formula; case; theory; remark; result
bare W(110); "reaction Mo(NMe2)4 → Mo(NMe2)3* + NMe2* (Mo(NMe2)4 = tetrakis(dimethylamido)molybdenum) at a full inhibitor layer of butanethiol (bound by BuSH → C4H9* + S* + ½ H2; 2.7 per nm²), 1.48 nm² cell, gas at 10 Pa"; transition-state theory on rev-vdW-DF2//r2SCAN+rVV10; "not checked against measurements; an unconfirmed saddle; the inhibitors move aside, over an unknown barrier; with estimated vibrations"; base-10 logarithm of the unimolecular rate constant from the adsorbed state in s⁻¹ at 250 °C -7.1
SiOCH model surface of methylated a-SiO₂ (2.8 Si-CH₃/nm², 1.4 OH/nm²); "bis(ethylcyclopentadienyl)ruthenium adsorbed on a full inhibitor layer of butanoic acid (bound by nPrCOOH + OH* → C4H7O2* + H2O; 0.7 per nm²), 1.45 nm² slab cell, gas phase at 10 Pa"; transition-state theory on ωB97M-V//r2SCAN+rVV10; "not checked against measurements; one patch of a glass that a learned potential made; the slab may have a lower form; with estimated vibrations"; log10(equilibrium coverage) of the molecularly adsorbed species at 250 °C, as a fraction of sites and with reactions neglected -7.7
Pca2_1 ZrO₂:(Al,Sc) with 3.12% Al and 3.12% Sc on the cation sublattice and 1.56% charge-compensating V_O on the O sublattice; fully relaxed, one Zr₃₀AlScO₆₃ SQS, lowest unconstrained polarization switching pathway found for 32 f.u.; r2SCAN+rVV10; not checked against measurements; energy barrier for polarization reversal 29.7 meV per formula unit
cleavage of the Si–N bond of the silicon nitride cluster model Si(OH)₃-N(SiH₃)₂ by NH₃ in aqueous solution; 3 additional explicit H₂O, etchant at 1 mol L⁻¹, associative reaction path; ωB97M-V/C-PCM//B3LYP-D4; this method missed its lab check; "G(reactant complex) − G(separated reactants) at 25 °C 22.7 kJ mol⁻¹; activation free energy from the separated reactants to the first transition state (Si–N bond formation) at 25 °C 113.8 kJ mol⁻¹; G(adduct intermediate) − G(separated reactants) at 25 °C 98.0 kJ mol⁻¹; Gibbs free energy of the product complex relative to the separated reactants at 25 °C 25.0 kJ mol⁻¹"
breakdown of IrCl(CO) already adsorbed on Al/Ir-terminated IrAl(110) into IrCl* and CO*; -; optB88-vdW//rev-vdW-DF2; the same calculation in rev-vdW-DF2 missed its lab check; forward barrier Ea,fwd, referenced to the adsorbed reactant 1.03 eV
IrF₆* on NH-precovered Ir(111), 5.8 NH nm⁻²; 1.03 nm² of surface per periodic cell; rev-vdW-DF2; the layer rearranges into a higher form than its reference, and a lower one may exist; "Bader net charge Q_ads -1.46 e; ΔΦ_ads 2.66 eV; upper end of the adsorbate's harmonic vibrational spectrum 599 1/cm"
amorphous indium gallium zinc oxide with an atomic ratio of In:Ga:Zn = 1:1:2; "Ga atom (bonded to 4 O and 1 H; to 4 O without the defect; 1.73 Å from the defect) at an O vacancy holding one H (charge -1; as H on metal; the missing O was bonded to 1 In, 1 Ga and 2 Zn; nearest metals Zn at 2.1 Å, In at 2.3 Å, Zn at 2.3 Å, Ga at 2.5 Å and Ga at 3.4 Å)"; LAK on r2SCAN geometries; "such values missed their lab check; a learned potential made the glass; metals trap two of the electrons, and in HSE06 such forms are almost never as stable as charge +1; includes a lasting rearrangement of the glass"; ⁷¹Ga quadrupolar coupling constant C_Q 22.9 MHz
low-density a-InGaZnO₄ model with ρ = 5.24 g·cm⁻³; O atom (bonded to 1 Ga and 2 Zn at 1.81 to 1.98 Å), quenched sample no. 6, free of defects; HSE06 on r2SCAN geometries; "such values missed their lab check; a learned potential made the glass"; C_Q (e²qQ/h) of ¹⁷O 5.57 MHz
polar orthorhombic (Pca21) HfO2 with Y on 3.12% of the cation sites, Sc on 3.12% of the cation sites and compensating vacancies on 1.56% of the O sites; stress-free, one quasi-random Hf30YScO63 cell, single domain, axis 1 the long one and 3 along the polarization as counted from fluorite; LDA; not checked against measurements; "elastic stiffness C11 411 GPa; elastic stiffness C22 403 GPa; elastic stiffness C33 397 GPa; elastic stiffness C23 139 GPa; elastic stiffness C13 135 GPa; elastic stiffness C12 168 GPa"
the (22-49)[1-100] symmetric tilt grain boundary in hcp Ru; -; PBEsol + Landauer transport; the same calculation in r2SCAN missed its lab check; "AR 0.694 fΩ m²; mean electron reflection probability 54.9 %; Landauer conductance divided by cross-sectional area 0.7916 ×10¹⁵ S/m²"
amorphous Al₂O₃ network; reaction Al-O + H2O → Al-OH + H-O of one molecule with one Al-O bond, attack on Al bonded to 5 O, cleaving one typical 1.95 Å bond to O that links 3 Al, at 98° and 121° to that bond; r2SCAN on r2SCAN+rVV10 geometries; "the same calculation in r2SCAN+rVV10 missed its lab check on reaction energies; a learned potential made the glass; other bonds change too; the search is unsure in glasses with a metal; includes a lasting rearrangement of the glass"; E(product) − E(empty glass) − E(free molecule) 1.09 eV
clean RuAl(110); "S atom (in C4H9S; bonded to C, and to 2 Ru of the surface) of reacted BuSH (split into C4H9S (on Ru) and H (on Ru)), adsorbed at a surface density of 1.00 × 10¹⁴ per cm²"; RPBE ΔSCF on r2SCAN+rVV10 geometries; "its lab check passed, but had no case like this; other products may be lower"; EB(S 2p3/2) (EF = 0, calibrated to one experimental line) 162.32 eV
freestanding (201)-oriented antipolar Pbca ZrO₂ thin film with a thickness of 5 cation layers; 10.1 x 5.3 x 5.1 Å reference cell for hkl, uncovered surfaces; r2SCAN+rVV10; "not checked against measurements; it may have no barrier to the lower form; only metastable"; "average bond length of 2-fold coordinated O at the surface with the lower vacuum level 2.06 Å; average QTAIM atomic charge of O coordinated to 2 cations at the surface with the lower vacuum level -1.32 e; average bond length of 3-fold coordinated O at the surface with the lower vacuum level 2.14 Å; average QTAIM atomic charge of O coordinated to 3 cations at the surface with the lower vacuum level -1.31 e"
reaction Ti(N(CH3)2)2CpN* → Ti(N(CH3)2)2(Cp)* + N* on N/Ti-terminated TiN(100); -; harmonic transition-state theory on r2SCAN+rVV10//rev-vdW-DF2; "the same calculation in rev-vdW-DF2 missed its lab check on barriers; a much lower path may exist; DFT didn't follow the whole path"; "log₁₀ of the forward rate constant kf (s⁻¹) at 200 °C -15.4; log₁₀ of the forward rate constant kf (s⁻¹) at 300 °C -10.5; log₁₀ of the forward rate constant kf (s⁻¹) at 400 °C -7.1; base-10 logarithm of the per-site reverse rate constant in s⁻¹ at 300 °C and unit coverages 4.7"
gas-phase abstraction Al(CH3CH(CH3)O)(CH3)2 + OH → Al(CH3CH(CH2)O)(CH3)2 + H2O; -; PW6B95-D3(BJ)//ωB97X-D3(BJ); "the same calculation in ωB97M-V missed its lab check on activation energies; the saddle lies below the separated products"; activation enthalpy at 298 K relative to the separated reactants on the doublet surface -95.9 kJ mol⁻¹
gas-phase reaction MoOCl4 + cyclo[OSiH2OSiH2OSiH2OSiH2] → MoO(OSiH2OSiH2OSiH2OSiH2Cl)Cl3; "second reactant: a molecular model of a siloxane ring of four Si; surface modeled: silica"; ωB97X-D3(BJ); -; "singlet TS entropy relative to isolated reactants (T = 298 K, p = 1 bar) -204.6 J/(mol K); zero-point energy of the singlet transition state relative to the separated reactants 4.6 kJ mol⁻¹"